{"formula": "Ta₅Ga₁₃", "sg": "Cmmm, orthorhombic", "xc": "DFT (r2SCAN)", "permittivity at 633 nm (ε1)": 18, "permittivity at 633 nm (ε2)": 21}
{"formula": "LaNiIr₂", "sg": "R3̄m, rhombohedral", "xc": "DFT (r2SCAN)", "permittivity at 633 nm (ε1)": -9.1, "permittivity at 633 nm (ε2)": 32}
{"formula": "La4NiPd3", "sg": "Pmm2", "xc": "DFT (r2SCAN)", "permittivity at 633 nm (ε1)": -1.8, "permittivity at 633 nm (ε2)": 17}
{"formula": "Ca3Au2Bi2", "sg": "Cmmm", "xc": "r2SCAN+rVV10", "permittivity at 633 nm (ε1)": 3.5, "permittivity at 633 nm (ε2)": 12}
{"formula": "filled skutterudite BaIr₄As₁₂", "xc": "DFT (r2SCAN)", "permittivity at 633 nm (ε1)": 16, "permittivity at 633 nm (ε2)": 4.8}
{"formula": "TiRu₃Be₈", "sg": "P3m1, trigonal", "xc": "DFT (r2SCAN)", "permittivity at 633 nm (ε1)": 7.7, "permittivity at 633 nm (ε2)": 33}
{"formula": "Fe5Ga3", "sg": "Cmmm", "xc": "DFT (r2SCAN)", "permittivity at 633 nm (ε1)": -6.1, "permittivity at 633 nm (ε2)": 18}
{"formula": "Ag₅BiSe₅", "sg": "C2/m, monoclinic", "xc": "DFT (r2SCAN)", "permittivity at 633 nm (ε1)": 8.2, "permittivity at 633 nm (ε2)": 9.5}
{"formula": "Au4In", "sg": "C2/m", "xc": "DFT (r2SCAN)", "permittivity at 633 nm (ε1)": -16, "permittivity at 633 nm (ε2)": 11}
{"formula": "PdUSe3", "sg": "Pnma", "xc": "DFT (r2SCAN)", "permittivity at 633 nm (ε1)": 10, "permittivity at 633 nm (ε2)": 14}
{"formula": "TaBS", "sg": "P3̄m1, trigonal", "xc": "r2SCAN+rVV10", "permittivity at 633 nm (ε1)": 8.6, "permittivity at 633 nm (ε2)": 8.8}
{"formula": "Au₂InAl", "sg": "R3̄m, rhombohedral", "xc": "DFT (r2SCAN)", "permittivity at 633 nm (ε1)": -26, "permittivity at 633 nm (ε2)": 22}
{"formula": "ZrTa2Ga4", "sg": "I4/mmm", "xc": "DFT (r2SCAN)", "permittivity at 633 nm (ε1)": 2.2, "permittivity at 633 nm (ε2)": 19}
{"formula": "MnNi₆Rh", "sg": "P4/mmm, tetragonal", "xc": "DFT (r2SCAN)", "permittivity at 633 nm (ε1)": -9.8, "permittivity at 633 nm (ε2)": 26}
{"formula": "SrCo₄Al₈", "sg": "I4/mmm, tetragonal", "xc": "DFT (r2SCAN)", "permittivity at 633 nm (ε1)": 1.5, "permittivity at 633 nm (ε2)": 15}
{"formula": "Y₅Mg₄Al", "sg": "P4/mmm, tetragonal", "xc": "DFT (r2SCAN)", "permittivity at 633 nm (ε1)": -2.1, "permittivity at 633 nm (ε2)": 17}